PET-OMat-S (machine-learned potential) run on NbV2RuO8 (Cm), +2.25% uniaxial deformation along [001] finished: energy relative to the unstrained cell = 3.551 meV/atom, uniaxial stress, positive in tension = 3.788 GPa
SevenNet-l3i5 (machine-learned potential) run on Ge2Sb2Se2Te3 (Cm), biaxially strained by +1.5% in the (100) plane finished: energy relative to the unstrained cell = 3.135 meV/atom, mean in-plane stress, positive in tension = 1.079 GPa
PBE+D3(BJ) run on InLiO2 (P4/nmm), biaxially strained by -1.5% in the (001) plane finished: energy relative to the unstrained cell = 3.166 meV/atom, mean in-plane stress, positive in tension = -2.710 GPa
DFT (PBEsol) run on Sn2Ag3Au3 (Pmm2), +0.8% uniaxial deformation along [010] finished: energy relative to the unstrained cell = 0.308 meV/atom, uniaxial stress, positive in tension = 0.766 GPa
Stillinger-Weber (force field) run on ZnTe, biaxially strained by -0.5% in the (001) plane finished: energy relative to the unstrained cell = 0.304 meV/atom, mean in-plane stress, positive in tension = -0.343 GPa
PET-OMat-S (machine-learned potential) run on MgB2ZrO6 (R-3), biaxially strained by -1.5% in the (0001) plane finished: energy relative to the unstrained cell = 4.816 meV/atom, mean in-plane stress, positive in tension = -4.936 GPa
EAM (force field) run on TaPt3 (Pmmn), -2% biaxial strain in the (001) plane finished: energy relative to the unstrained cell = 7.435 meV/atom, mean in-plane stress, positive in tension = -3.651 GPa
PET-OMat-S (machine-learned potential) run on CuPt-ordered Ga2AsSb (R3m), -2.25% biaxial strain in the (0001) plane finished: energy relative to the unstrained cell = 10.21 meV/atom, mean in-plane stress, positive in tension = -2.781 GPa
PET-MAD-S 1.6 (machine-learned potential) run on NaGeNO (Pca21), under +4.5% shear between [001] and [010] finished: energy relative to the unstrained cell = 3.550 meV/atom, shear stress = 1.963 GPa
PET-OMat-S (machine-learned potential) run on SnCoCu2Se4 (Fmm2), under +2.25% shear between [100] and [010] finished: energy relative to the unstrained cell = 0.521 meV/atom, shear stress = 0.310 GPa
PW91 run on ordered ZnS0.5Se0.5 (R3m), -1.2% uniaxial deformation along [0001] finished: energy relative to the unstrained cell = 1.040 meV/atom, uniaxial stress, positive in tension = -1.238 GPa
DFT (PBE) run on Bi3V3N8 (Pm), -2.4% uniaxial strain along [100] finished: energy relative to the unstrained cell = 1.681 meV/atom, uniaxial stress, positive in tension = -1.114 GPa
PET-MAD-S 1.6 (machine-learned potential) run on NbTiHfN3 (Imm2), under +1.5% shear between [010] and [100] finished: energy relative to the unstrained cell = 0.584 meV/atom, shear stress = 1.122 GPa
DFT (LDA) run on hexagonal BN, -2% uniaxial deformation along [11-20] finished: energy relative to the unstrained cell = 9.620 meV/atom, uniaxial stress, positive in tension = -18.02 GPa
Stillinger-Weber (force field) run on ordered HgS0.75Te0.25 (I-42m), biaxially strained by +1.2% in the (001) plane finished: energy relative to the unstrained cell = 1.642 meV/atom, mean in-plane stress, positive in tension = 0.803 GPa
DFT (PBEsol) run on Ti3GeO8 (Cm), biaxially strained by +1.5% in the (100) plane finished: energy relative to the unstrained cell = 4.278 meV/atom, mean in-plane stress, positive in tension = 4.237 GPa
PBE+D3(BJ) run on In2Ga2Se3Te (P3m1), +2.4% shear strain between [11-20] and [0001] finished: energy relative to the unstrained cell = 0.458 meV/atom, shear stress = 0.215 GPa
SevenNet-0 (machine-learned potential) run on Ni2Cu5 (R-3m), +2.4% biaxial strain in the (0001) plane finished: energy relative to the unstrained cell = 8.577 meV/atom, mean in-plane stress, positive in tension = 4.778 GPa
SevenNet-l3i5 (machine-learned potential) run on Lu2YF9 (P-3m1), +3% uniaxial deformation along [11-20], cell otherwise fixed finished: energy relative to the unstrained cell = 6.159 meV/atom, uniaxial stress, positive in tension = 4.428 GPa
MACE-MPA-0 (machine-learned potential) run on AuTe2I (Pmma), biaxially strained by +3% in the (010) plane finished: energy relative to the unstrained cell = 4.928 meV/atom, mean in-plane stress, positive in tension = 0.729 GPa
PET-OMat-S (machine-learned potential) run on CsCl-type RuSi, (001) plane strained biaxially by +2%, remaining dimensions unchanged finished: energy relative to the unstrained cell = 18.50 meV/atom, mean in-plane stress, positive in tension = 11.20 GPa
DFT (r2SCAN) run on ordered Cd0.5Hg0.5Te (P3m1), +1% uniaxial deformation along [11-20] finished: energy relative to the unstrained cell = 0.412 meV/atom, uniaxial stress, positive in tension = 0.370 GPa
GFN1-xTB (tight binding) run on MoSe2, sheet, +0.5% biaxial strain in its plane finished: energy relative to the unstrained cell = 0.482 meV/atom, mean in-plane stress, positive in tension = 0.467 N/m
MACE-MPA-0 (machine-learned potential) run on AlGaNP (Pmm2), -1% uniaxial deformation along [100] finished: energy relative to the unstrained cell = 0.535 meV/atom, uniaxial stress, positive in tension = -1.113 GPa